DFT results

Compound  Space group  Functional  c13 [GPa]  c33 [GPa]  c44 [GPa]  ν_VRH
LaCoCu2  R3m, #160  PBEsol  49.27  143.3  12.33  0.342